## C18H16AuCl2N2P (P-1, No. 2), 197Au Mössbauer spectroscopy
r2SCAN+rVV10 results
Mössbauer quadrupole splitting of gold: -6.07 mm/s
main component Vzz of the EFG tensor at Au: -57.1 ×10²¹ V/m²
Au quadrupolar asymmetry parameter ηQ: 0.13

## Ni4Pd (Immm, No. 71)
r2SCAN + SOC results
m_orb(Pd) for M ∥ b: 0.026 μ_B
μ_orb of Pd (spins ∥ c): 0.026 μ_B

## MnPd4Al (C2/m, No. 12)
r2SCAN + SOC results
orbital contribution to the Mn magnetic moment with spins oriented along [0.01 −0.27 1]: 0.014 μ_B
orbital contribution to the Mn magnetic moment with spins oriented along [0.88 1 0.48]: 0.014 μ_B

## Mn5Rh (Amm2, No. 38)
r2SCAN + SOC results
μ_orb of Rh (spins ∥ c): 0.013 μ_B
m_orb(Rh) for M ∥ b: 0.013 μ_B

## Ca2PtZn4Ge3 (P-4m2, No. 115)
r2SCAN meta-GGA results
main component Vzz of the EFG tensor at Pt: -10.5 ×10²¹ V/m²
Pt quadrupolar asymmetry parameter ηQ: 0.00

## Co2TiIn (P4/mmm)
r2SCAN + SOC results
μ_orb of In (spins ∥ c): -0.002 μ_B
orbital magnetic moment of indium with spins along the a axis: 0.002 μ_B

## Ca2Au4Al5 (Fmmm)
r2SCAN meta-GGA results
main component Vzz of the EFG tensor at Au: -21.4 ×10²¹ V/m²
Au quadrupolar asymmetry parameter ηQ: 0.19

## Mg2NbN3 (C2/c, No. 15), Nb-on-Mg antisite (Nb(Mg))
r2SCAN with HSE06 band edges results
remark: further charges may be stable
ZPL energy for hole capture by the +2 charge state: 1.65 eV
luminescence peak if a centre of charge +2 captures a hole radiatively: 1.24 eV

## TaNiP2 (Pnma)
r2SCAN + SOC results
remark: The undoped crystal's own electrons and holes change the coefficient by 10 μV/K or more up to 10²¹ per cm³ at 300 K, up to 10²¹ at 600 K and up to 10²¹ at 900 K, and the second set's often at heavier doping and lower temperature too. Those values hang on the overlap, and on giving electrons and holes the same relaxation time. r2SCAN can close a real gap
intrinsic Saa(300 K): -2 uV/K
intrinsic Saa(600 K): -10 uV/K

## AuIrS2 (P2/c, No. 13)
r2SCAN meta-GGA results
main component Vzz of the EFG tensor at Au: -39.0 ×10²¹ V/m²
Au quadrupolar asymmetry parameter ηQ: 0.20
Au quadrupolar coupling magnitude: 516 MHz
frequency of the uppermost Au NQR line: 260 MHz
main component Vzz of the EFG tensor at Ir: 13.7 ×10²¹ V/m²
Ir quadrupolar asymmetry parameter ηQ: 0.33

## CaScO(AsO4) (C2/c, No. 15), positive charge carriers (holes)
HSE06 + SOC results
thermopower at 900 K for a doping level of 1e+18 cm⁻³: 826 uV/K
thermopower at 900 K for a doping level of 1e+19 cm⁻³: 627 uV/K
thermopower at 900 K for a doping level of 1e+20 cm⁻³: 429 uV/K
thermopower at 900 K for a doping level of 1e+21 cm⁻³: 230 uV/K

## CrBr2 (C2/m, No. 12)
r2SCAN + SOC results
orbital contribution to the Br magnetic moment with spins oriented along [1 0.13 −0.87]: 0.002 μ_B
orbital contribution to the Cr magnetic moment with spins oriented along [−0.41 1 −0.54]: 0.005 μ_B
orbital contribution to the Br magnetic moment with spins oriented along [−0.41 1 −0.54]: 0.000 μ_B